Fe2Ir5Ni2(100) (C2/m), 10.5 Å thick film by DFT-HSE06 (remark: not the ground state; doubtful: it includes the strain energy of another functional's geometry) -> surface energy γ 3.03 J/m2
Ba5Ga2Al3Sn (P-6m2), Tl substituting for Ga, 1 in 6 by DFT-PBEsol -> substitution energy 0.24 eV